Simulation summary

With WC, we obtain for Ca3SiSe (P3m1) (remark: doubtful: it includes the strain energy of another functional's geometry) a formation enthalpy of -0.84 eV atom⁻¹.
With PET-OMAD-S (machine-learned potential), we obtain for Au3Cu3Sn5Bi (P3m1) a formation enthalpy of -0.11 eV atom⁻¹.
With r2SCAN+rVV10, we obtain for PdIn3 (Immm) (remark: doubtful: it includes the strain energy of another functional's geometry) a formation enthalpy of -0.29 eV atom⁻¹.
With PET-MAD-S 1.6 (machine-learned potential), we obtain for InGa3As4 (P-4m2) a formation enthalpy of -0.41 eV atom⁻¹.
Calculations on YSiGeNbO8 (I-4m2) with DFT (r2SCAN) yield a formation enthalpy of -2.85 eV atom⁻¹.
With SevenNet-0 (machine-learned potential), we obtain for SrPbTi2O6 (P4/mmm) a formation enthalpy of -2.76 eV atom⁻¹.
Calculations on Ni2Sn3O8 (C2) with PBE+U yield a formation enthalpy of -1.64 eV atom⁻¹.
With DFT (PBEsol), we obtain for Ga2AlBN4 (Cm) a formation enthalpy of -0.76 eV atom⁻¹.
With DFT (PBE), we obtain for Cd2Be3S4Te (R3m) a formation enthalpy of -0.56 eV atom⁻¹.
Calculations on ScGaAlN3 (P3m1) with DFT (r2SCAN) (remark: doubtful: it includes the strain energy of another functional's geometry) yield a formation enthalpy of -1.28 eV atom⁻¹.
Calculations on TaNb2VO10 (Pm) with DFT (PBE) yield a formation enthalpy of -2.59 eV atom⁻¹.
Calculations on TaW (Cmmm) with PW91 yield a formation enthalpy of -0.06 eV atom⁻¹.
Calculations on HfWCN (P3m1) with rSCAN yield a formation enthalpy of -0.74 eV atom⁻¹.
With PBE+D3(BJ), we obtain for Ga4SeS3 (P3m1) a formation enthalpy of -0.67 eV atom⁻¹.
Experiment gives LiHF2 (R-3m) a formation enthalpy of -945.3 kJ/mol (298 K). With DFT (PBEsol), we obtain for LiHF2 (R-3m) a formation enthalpy of -2.38 eV atom⁻¹.
With PET-OMat-S (machine-learned potential), we obtain for In3PAs2 (I-4m2) a formation enthalpy of -0.23 eV atom⁻¹.
With DFT (PBE), we obtain for Na2MnO3 (C2/m) (remark: not the ground state) a formation enthalpy of -1.74 eV atom⁻¹.
Calculations on Zn5S4Se (Immm) with MACE-MPA-0 (machine-learned potential) yield a formation enthalpy of -0.48 eV atom⁻¹.
With vdW-DF, we obtain for NiCu3 (Pmm2) (remark: doubtful: it includes the strain energy of another functional's geometry) a formation enthalpy of 0.08 eV atom⁻¹.
Experiment gives MgO (Fm-3m) a formation enthalpy of -601.6 kJ/mol (298 K, microcrystal). Calculations on zinc blende MgO with DFT (PBE) yield a formation enthalpy of -2.63 eV atom⁻¹.
Calculations on Pb4GeSn3 (Cm) with DFT (r2SCAN) yield a formation enthalpy of 0.15 eV atom⁻¹.
Calculations on Sn2Pb5Si (P3m1) with DFT (r2SCAN) yield a formation enthalpy of 0.25 eV atom⁻¹.
With LAK, we obtain for HfSnO4 (Cmmm) (remark: doubtful: it includes the strain energy of another functional's geometry) a formation enthalpy of -2.96 eV atom⁻¹.
Calculations on SnGe (P2/c) with PW91 (remark: doubtful: it includes the strain energy of another functional's geometry) yield a formation enthalpy of 0.18 eV atom⁻¹.
Calculations on MoWTe4 (P-6m2) with rev-vdW-DF2 yield a formation enthalpy of -0.15 eV atom⁻¹.
With DFT (PBEsol), we obtain for NbNO (I41md) a formation enthalpy of -1.81 eV atom⁻¹.
Calculations on MoWS3Se (Pm) with r2SCAN+rVV10 yield a formation enthalpy of -0.95 eV atom⁻¹.
Calculations on MgBNi3 (Pm-3m) with revPBE yield a formation enthalpy of -0.26 eV atom⁻¹.
With SevenNet-l3i5+D3(BJ) (machine-learned potential), we obtain for InAlSe3 (Cm) a formation enthalpy of -0.63 eV atom⁻¹.
With PET-OMat-S (machine-learned potential), we obtain for Li2ClBr (Amm2) a formation enthalpy of -1.72 eV atom⁻¹.
With DFT (r2SCAN), we obtain for hexagonal InGaO3 (P63/mmc) (remark: doubtful: it includes the strain energy of another functional's geometry) a formation enthalpy of -2.00 eV atom⁻¹.
Calculations on Mg2ZrTiO6 (I4/m) with MACE-MPA-0 (machine-learned potential) yield a formation enthalpy of -2.83 eV atom⁻¹.